Q: What does r²SCAN with HSE06 band edges give for Rh on Zn's site in ZnRh2O4 (space group Fd-3m)?
A: The no. of unpaired e⁻ (charge +1) is 0.00, the no. of unpaired e⁻ (charge 0) is 3 and the no. of unpaired e⁻ (charge -1) is 2.

Task: estimate the r²SCAN with HSE06 band edges result for Cr on Mg's site in BaMg5As4 (space group P-3m1) (site 2d at 1/3 2/3 0.21).
Answer: no. of unpaired e⁻ (charge +2) 2, no. of unpaired e⁻ (charge +1) 3, no. of unpaired e⁻ (charge 0) 4 and no. of unpaired e⁻ (charge -1) 5

Task: estimate the r²SCAN with HSE06 band edges result for V on Zn's site in ZnBe2Se3 (space group Cc).
Answer: no. of unpaired e⁻ (charge +1) 2, no. of unpaired e⁻ (charge 0) 3 and no. of unpaired e⁻ (charge -1) 4

Q: What does r²SCAN with HSE06 band edges give for a europium-on-indium substitution in CuMg2InS4 (space group I-42m)?
A: The no. of unpaired e⁻ (charge 0) is 6 and the no. of unpaired e⁻ (charge -1) is 7.

Q: What does r²SCAN with HSE06 band edges give for an aluminum-on-carbon substitution in α-dimagnesium tricarbide (site 2a at 0 0 0) (remark: further charges may be stable)?
A: The no. of unpaired e⁻ (charge +3) is 0.00, the no. of unpaired e⁻ (charge +2) is 1 and the no. of unpaired e⁻ (charge -1) is 0.00.

Task: estimate the r²SCAN with HSE06 band edges result for Ti vacancy in SrTiO3 (space group R-3c) (remark: further charges may be stable; By its imaginary polar vibration the perfect crystal would distort at 0 K, and these numbers are for the undistorted form).
Answer: no. of unpaired e⁻ (charge +2) 0.00, no. of unpaired e⁻ (charge +1) 1 and no. of unpaired e⁻ (charge -4) 0.00

Task: estimate the r²SCAN with HSE06 band edges result for a carbon-on-nitrogen substitution in Mg2NbN3 (space group C2/c) (site 8f at 0.16 0.43 0.07) (remark: further charges may be stable).
Answer: no. of unpaired e⁻ (charge 0) 1 and no. of unpaired e⁻ (charge -1) 0.00

Task: estimate the r²SCAN with HSE06 band edges result for Hf vacancy in monoclinic HfO2 (space group P21/c) (remark: further charges may be stable).
Answer: no. of unpaired e⁻ (charge +1) 1, no. of unpaired e⁻ (charge 0) 0.00, no. of unpaired e⁻ (charge -3) 1 and no. of unpaired e⁻ (charge -4) 0.00

Task: estimate the r²SCAN with HSE06 band edges result for a magnesium-on-yttrium substitution in Y4GeO8 (space group Pnma) (site 8d at 0.1 0.01 0.53).
Answer: no. of unpaired e⁻ (charge +2) 1, no. of unpaired e⁻ (charge +1) 0.00 and no. of unpaired e⁻ (charge -1) 0.00

Task: estimate the r²SCAN with HSE06 band edges result for Ta on Rh's site in Sr4RhTaO8 (space group Cmmm) (remark: further charges may be stable).
Answer: no. of unpaired e⁻ (charge +2) 0.00 and no. of unpaired e⁻ (charge +1) 1

Q: What does r²SCAN with HSE06 band edges give for antisite tungsten on the calcium sublattice in monoclinic Sr2CaWO6?
A: The no. of unpaired e⁻ (charge +4) is 0.00, the no. of unpaired e⁻ (charge +3) is 1, the no. of unpaired e⁻ (charge +1) is 3 and the no. of unpaired e⁻ (charge 0) is 2.

Q: What does r²SCAN with HSE06 band edges give for a titanium-on-niobium substitution in Li7NbO6 (space group R3) (remark: The perfect crystal gains by a distortion that a defect or a carrier set off in another calculation, so it is probably unstable at 0 K, and these numbers are for the undistorted form)?
A: The no. of unpaired e⁻ (charge +1) is 2, the no. of unpaired e⁻ (charge 0) is 1 and the no. of unpaired e⁻ (charge -1) is 0.00.

Q: What does r²SCAN with HSE06 band edges give for Cl on S's site in K2ZnSb(SH)S3 (space group P-1) (site 2i at 0.01 0.8 0.29)?
A: The no. of unpaired e⁻ (charge +1) is 0.00, the no. of unpaired e⁻ (charge 0) is 1 and the no. of unpaired e⁻ (charge -1) is 0.00.

Q: What does r²SCAN with HSE06 band edges give for a nitrogen-on-oxygen substitution in CaV2O6 (calcium metavanadate) (space group C2/m) (site 4i at 0.25 0 0.4) (remark: further charges may be stable)?
A: The no. of unpaired e⁻ (charge +3) is 0.00, the no. of unpaired e⁻ (charge +2) is 1, the no. of unpaired e⁻ (charge 0) is 1 and the no. of unpaired e⁻ (charge -1) is 0.00.

Task: estimate the r²SCAN+rVV10 with HSE06 band edges result for a sulfur interstitial in As2SeS2 (space group P21/c).
Answer: no. of unpaired e⁻ (charge +2) 0.00, no. of unpaired e⁻ (charge +1) 1 and no. of unpaired e⁻ (charge 0) 0.00

Task: estimate the r²SCAN+rVV10 with HSE06 band edges result for interstitial Sn in Ca5Sn2As6 (space group Pbam).
Answer: no. of unpaired e⁻ (charge +2) 0.00, no. of unpaired e⁻ (charge 0) 0.00, no. of unpaired e⁻ (charge -1) 1 and no. of unpaired e⁻ (charge -2) 0.00

Task: estimate the r²SCAN with HSE06 band edges result for a niobium-on-silicon substitution in Zn2Si2AsP3 (space group C2).
Answer: no. of unpaired e⁻ (charge +1) 0.00, no. of unpaired e⁻ (charge 0) 1 and no. of unpaired e⁻ (charge -1) 2

Task: estimate the r²SCAN+rVV10 with HSE06 band edges result for a fluorine interstitial in KF·2H2O (space group Pmc21).
Answer: no. of unpaired e⁻ (charge +1) 0.00, no. of unpaired e⁻ (charge 0) 1 and no. of unpaired e⁻ (charge -1) 0.00

Task: estimate the r²SCAN+rVV10 with HSE06 band edges result for Mg on Na's site in KNaTe (space group Pnma) (remark: further charges may be stable).
Answer: no. of unpaired e⁻ (charge +1) 0.00 and no. of unpaired e⁻ (charge 0) 1

Task: estimate the r²SCAN with HSE06 band edges result for Ca vacancy in Ca5ZnO6 (space group C2/m) (site 2a at 0 0 0) (remark: further charges may be stable).
Answer: no. of unpaired e⁻ (charge +2) 0.00, no. of unpaired e⁻ (charge -1) 1 and no. of unpaired e⁻ (charge -2) 0.00

Task: estimate the r²SCAN with HSE06 band edges result for a missing oxygen atom in BaTa2V2O11 (space group R-3m) (site 9d at 0.5 0 0.5) (remark: further charges may be stable; By its imaginary polar vibration the perfect crystal would distort at 0 K, and these numbers are for the undistorted form).
Answer: no. of unpaired e⁻ (charge +2) 0.00 and no. of unpaired e⁻ (charge +1) 1

Q: What does r²SCAN with HSE06 band edges give for antisite oxygen on the sulfur sublattice in sarabauite (CaSb10O10S6) (site 8f at 0.17 0.07 0.31) (remark: further charges may be stable; The perfect crystal gains by a distortion that a defect or a carrier set off in another calculation, so it is probably unstable at 0 K, and these numbers are for the undistorted form)?
A: The no. of unpaired e⁻ (charge +1) is 1 and the no. of unpaired e⁻ (charge 0) is 0.00.

Q: What does r²SCAN with HSE06 band edges give for a chlorine-on-oxygen substitution in SrCa(CO3)2 (space group Pmc21) (site 2b at 0.5 0.15 0.88) (remark: further charges may be stable)?
A: The no. of unpaired e⁻ (charge +1) is 0.00, the no. of unpaired e⁻ (charge 0) is 1 and the no. of unpaired e⁻ (charge -1) is 0.00.

Task: estimate the r²SCAN with HSE06 band edges result for antisite antimony on the aluminum sublattice in BaAl2Sb2O7 (space group R32) (remark: further charges may be stable).
Answer: no. of unpaired e⁻ (charge +2) 0.00, no. of unpaired e⁻ (charge +1) 1 and no. of unpaired e⁻ (charge 0) 0.00